Calculated properties

Calculations on K3Mn2Sb3O12 (space group P1, No. 1) with r2SCAN+U yield a density of 4.25 g/cm³ and an energy above competing phases of 46 meV/atom.